Computed values

InGaAlP$_3$ (P3m1), [1$\bar{1}$00], [0001] shear strain component = +2.4%
functional: GLLB-SC
computed bandgap: 1.8 eV

NaAgCl2 (P-3m1)
functional: DFT (LDA)
CBM effective mass: 0.37 m_e

SnGe$_2$SiO$_8$ (Cmm2), +2% biaxial strain parallel to (001), zero out-of-plane strain
functional: rigid-ion Morse (force field)
E$_{strained}$ − E$_{unstrained}$: 13.63 meV atom⁻¹
average in-plane normal stress (+ tensile, − compressive): 10.51 GPa

TaS2, sheet, +2% biaxial strain in its plane
functional: DFT-PBE
lowest q = 0 optical phonon frequency ν$_{opt}$ (minus sign if imaginary): 207.1 1/cm

SnSSe (Cc)
functional: DFT-r2SCAN
average volume per atom: 31 Å^3/atom

SnGe$_3$Se$_4$ (P$\bar{1}$)
functional: DFT-PBE
remark: doubtful: it includes the strain energy of another functional's geometry
relative energy E$_{rel}$ (reference: Pm ordering): -0.688 meV atom⁻¹

CaBaO4 (P21/c)
functional: DFT (LDA)
remark: doubtful: it includes the strain energy of another functional's geometry
formation energy per atom: -2.3 eV per atom

La2NiZnO6 (R-3)
functional: DFT-PBEsol
average volume per atom: 11 Å^3/atom

TiMoCSn (Pmm2), under 1.5 GPa
functional: DFT (LDA)
average volume per atom: 17 Å^3/atom

B2NP (R-3m)
functional: PET-OMAD-S (machine-learned potential)
average volume per atom: 8 Å^3/atom

Y4BiAsO4 (C2/m)
functional: vdW-DF
average volume per atom: 20 Å^3/atom

InNbC$_2$ (P6$_3$mc)
functional: HSE06@PBE
computed minimum direct energy gap: 2.124 eV